At the DFT-PBE level, Ta₂NbSbO₁₀ (space group Amm2) shows an enthalpy of formation of -2.33 eV per atom. At the DFT-PBE level, Mn₃As₂P₁₀ (space group P2₁/c) shows an enthalpy of formation of -0.25 eV per atom. At the DFT-PBEsol level, Li₂RhAlO₄ (space group P3̄m1) shows an enthalpy of formation of -1.81 eV per atom. According to DFT-PBEsol, LaZrTaO₆ (space group P312) (remark: doubtful: it includes the strain energy of another functional's geometry) has an enthalpy of formation of -3.33 eV per atom. At the DFT-PBEsol level, a 2D sheet of W₂ReS₆ shows an enthalpy of formation of -0.69 eV per atom. According to PW91, YTeCl (space group P63mc) (remark: doubtful: it includes the strain energy of another functional's geometry) has an enthalpy of formation of -1.76 eV per atom. According to DFT (r2SCAN), MoNbRe2 (space group C2/m) has an enthalpy of formation of -0.09 eV per atom. According to DFT-PBEsol, a sheet of SnP5 has an enthalpy of formation of 0.46 eV per atom.